Calculated properties

[LDA] trigonal ZrSnS2Se2 in P3m1, under uniaxial strain of -2% in the [1-100] direction (remark: doubtful: the gap is so narrow that the bands may be crossed or inverted): calculated E_gap = 0.14 eV
[HSE06@PBE] ZrSi4GeN8 in I-4, +1.6% biaxial strain in the (001) plane: calculated Eg (direct) = 3.563 eV